DFT results

When Ba5LaO6 (C2/m) is calculated with DFT (r2SCAN), the r.m.s. amplitude of vibration of oxygen parallel to the a axis at 298 K is 0.105 Å, the RMS atomic displacement (O, b axis, 298 K) is 0.106 Å and the u_rms of O along c at 298 K is 0.105 Å.
We ran r2SCAN+U on GdMnGe2O7 (Cmme, #67) and found that its square root of the per-axis mean-square displacement (MSD) of Gd at 298 K is 0.064 Å, its square root of the per-axis mean-square displacement (MSD) of Mn at 298 K is 0.074 Å, its square root of the per-axis mean-square displacement (MSD) of Ge at 298 K is 0.065 Å and its square root of the per-axis mean-square displacement (MSD) of O at 298 K is 0.079 Å.
When negative charge carriers (e⁻) in InGa2N3 (Cmc21, #36) is calculated with HSE06 + spin-orbit coupling, the largest ratio of power factor to scattering time at room temperature is 1.6 ×10¹⁰ W/(m K² s), the largest ratio of power factor to scattering time at 600 K is 4.5 ×10¹⁰ W/(m K² s) and the largest ratio of power factor to scattering time at 900 K is 8.1 ×10¹⁰ W/(m K² s).
We ran r2SCAN and PBEsol+U on Ag2Cr2AsS6 (C2/m, #12) and found that its static dielectric constant ε_0 is 17.
We ran DFT (r2SCAN) on Y2P4O13 (C2221, #20) (at 300 K) and found that its 50% thermal conductivity accumulation frequency at 100 nm grain size is 56 cm⁻¹ and its 90% thermal conductivity accumulation frequency at 100 nm grain size is 240 cm⁻¹.
When negative charge carriers (e⁻) in zinc-blende ZnPo is calculated with r2SCAN + spin-orbit coupling (remark: The undoped crystal's own electrons and holes change the coefficient by 10 μV/K or more up to 10¹⁸ per cm³ at 300 K, up to 10¹⁸ at 600 K and up to 10¹⁹ at 900 K, and the second set's often at heavier doping and lower temperature too. Those values hang on the gap, and on giving electrons and holes the same relaxation time. r2SCAN can close a real gap. HSE06 gives these bands no gap), the Seebeck coefficient at 600 K and a carrier concentration of 1e+18 cm⁻³ is -67 uV/K and the Seebeck coefficient at 600 K and a carrier concentration of 1e+19 cm⁻³ is -87 uV/K.
When ordered BaTe0.25S0.75 (Cmmm, #65) is calculated with r2SCAN+rVV10, the average vibrational frequency of the barium atoms is 86 cm⁻¹, the average vibrational frequency of the tellurium atoms is 96 cm⁻¹ and the average vibrational frequency of the sulfur atoms is 164 cm⁻¹.
When Sr2Cu2ZrSe5 (C2/m, #12) is calculated with DFT (r2SCAN), the r.m.s. amplitude of vibration of zirconium parallel to the a axis at 298 K is 0.108 Å, the RMS atomic displacement (Zr, b axis, 298 K) is 0.106 Å, the u_rms of Zr along c at 298 K is 0.103 Å, the r.m.s. amplitude of vibration of selenium parallel to the a axis at 298 K is 0.101 Å, the RMS atomic displacement (Se, b axis, 298 K) is 0.097 Å and the u_rms of Se along c at 298 K is 0.104 Å.